{"formula": "monoclinic Ru2Si", "sg": "C2/m", "xc": "r2SCAN", "density of states within about 0.2 eV of the Fermi level [states/eV per atom]": 0.625}
{"formula": "orthorhombic nickel bismuthide (NiBi)", "sg": "Cmcm", "xc": "HSE03+SOC", "density of states within about 0.2 eV of the Fermi level [states/eV per atom]": 0.488, "mean Fermi velocity [10⁵ m/s]": 6.066}
{"formula": "Sc3Te4", "sg": "C2/m", "case": "(110) surface, 3.9 Å film", "xc": "HSE06", "density of states within about 0.2 eV of the Fermi level [states/eV per atom]": 0.598}
{"formula": "TaRu3Ge2", "case": "(101) film, about 11 Å thick (on the ordered crystal's own axes), with Pt for the outermost Ru", "xc": "HSE06", "density of states within about 0.2 eV of the Fermi level [states/eV per atom]": 0.282}
{"formula": "HfNb4N5", "sg": "I4/m", "xc": "EV93", "density of states within about 0.2 eV of the Fermi level [states/eV per atom]": 0.321}
{"formula": "hexagonal VIr3", "sg": "P63/mmc", "xc": "BLYP", "density of states within about 0.2 eV of the Fermi level [states/eV per atom]": 0.425}
{"formula": "hexagonal IrNi5", "sg": "P-62m", "case": "(10-10) facet, 7.5-Å-thick slab", "xc": "PBEsol", "density of states within about 0.2 eV of the Fermi level [states/eV per atom]": 1.587, "spin polarisation near the Fermi level [%]": -45.32, "largest spin moment on one atom [μB]": 0.790}
{"formula": "MgYPt4Al2", "case": "(11-20) film, about 9 Å thick (on the ordered crystal's own axes), with Cd for the outermost Mg", "xc": "HSE06", "density of states within about 0.2 eV of the Fermi level [states/eV per atom]": 0.346}
{"formula": "tetragonal Ta2NbGe2", "sg": "P4/mbm", "case": "(100) facet, 3.4-Å-thick slab", "xc": "PBEsol", "density of states within about 0.2 eV of the Fermi level [states/eV per atom]": 1.064}
{"formula": "rhombohedral MgNi2In4", "sg": "R-3m", "case": "(10-11) facet, 11.1-Å-thick slab", "xc": "r2SCAN+rVV10", "density of states within about 0.2 eV of the Fermi level [states/eV per atom]": 0.533}
{"formula": "rhombohedral BaRh2Sb", "sg": "R-3m", "xc": "v2-sregTM", "density of states within about 0.2 eV of the Fermi level [states/eV per atom]": 0.417, "mean Fermi velocity [10⁵ m/s]": 4.151}
{"formula": "rhombohedral Ti2VMo2", "sg": "R-3m", "case": "(0001) facet, 9.0-Å-thick slab", "xc": "GAM", "density of states within about 0.2 eV of the Fermi level [states/eV per atom]": 1.288}